Task: estimate the r²SCAN+rVV10 result for the reaction 1/2 Cl2(g) → Cl(surface) on Cl adsorbed on clean Pd(100), coverage 9.9 nm⁻² (1.21 nm² supercell) (remark: this method missed its lab check; its electronic state is in doubt; r2SCAN+rVV10's magnetism here may be an artefact).
Answer: coverage-averaged reaction energy, 0 → this coverage -1.67 eV and average reaction energy from 6.6 per nm² to this coverage -0.79 eV

Task: estimate the r²SCAN result for an additional Br atom in a-MoN (in one cell, at the most stable site, with nearby atoms Mo 2.51, Mo 2.52, Mo 2.60, N 2.64, Mo 2.67, N 2.72 Å away) (remark: a most stable site has a host atom moved to another place, and a lower one may have been missed; a learned potential made the glass).
Answer: Bader atomic charge q(Br) -0.52 e, rough estimate of the partial volume of bromine 11.1 Å³ and largest shift in a host atom's position (one nitrogen atom) 2.93 Å